[MACE-MPA-0 (machine-learned potential)] Sc3YSe3S3 in R3 (remark: without LO-TO splitting): highest Γ-point phonon frequency = 280 1/cm
[SevenNet-0 (machine-learned potential)] Ge3Si2C in P3m1 (remark: doubtful: it relaxed to a cell whose proportions differ from the given one's by over 8%; without LO-TO splitting): highest Γ-point phonon frequency = 610 1/cm
[PET-OMat-S (machine-learned potential)] intermetallic IrNiCuAl in Pmmm (remark: without LO-TO splitting): highest Γ-point phonon frequency = 321 1/cm
[r2SCAN meta-GGA] Na2UO4 in Pbam, +4.5% shear strain between [100] and [010] (remark: without LO-TO splitting): highest Γ-point phonon frequency = 762 1/cm
[PET-OMAD-S (machine-learned potential)] Cu3AsS4 in I-42m (remark: without LO-TO splitting): highest Γ-point phonon frequency = 324 1/cm
[PET-OMAD-S+D3(BJ) (machine-learned potential)] C5H5ClIP in P21/m (remark: without LO-TO splitting): highest Γ-point phonon frequency = 3095 1/cm
[SevenNet-0 (machine-learned potential)] intermetallic PtAlNi in P3m1 (remark: without LO-TO splitting): highest Γ-point phonon frequency = 413 1/cm
[SevenNet-l3i5 (machine-learned potential)] intermetallic MnAg3 in Pm-3m (remark: not the ground state; without LO-TO splitting): highest Γ-point phonon frequency = 154 1/cm
[DFT (PBEsol)] NaBeAs in P63/mmc, -2% biaxial strain in the (10-10) plane (remark: without LO-TO splitting): highest Γ-point phonon frequency = 610 1/cm
[PET-MAD-S 1.6 (machine-learned potential)] RaAs2O6 in P-31m (remark: without LO-TO splitting): highest Γ-point phonon frequency = 711 1/cm
[r2SCAN meta-GGA] Ni2InBi in P4mm (remark: without LO-TO splitting): highest Γ-point phonon frequency = 208 1/cm
[PET-OMAD-S (machine-learned potential)] WPt4 in I4/m (remark: without LO-TO splitting): highest Γ-point phonon frequency = 179 1/cm
[vdW-DF2] lithium barium copper oxide LiBa2CuO4 in P4/mmm (remark: without LO-TO splitting): highest Γ-point phonon frequency = 440 1/cm
[MACE-MPA-0 (machine-learned potential)] cobalt molybdenum arsenide CoMoAs2 in P63/mmc (remark: without LO-TO splitting): highest Γ-point phonon frequency = 239 1/cm
[DFT (PBEsol)] sodium ruthenium fluoride Na3RuF7 in Cm (remark: without LO-TO splitting): highest Γ-point phonon frequency = 587 1/cm
[HSE06 hybrid DFT] potassium indium selenide KInSe2 in R-3m (remark: without LO-TO splitting): highest Γ-point phonon frequency = 193 1/cm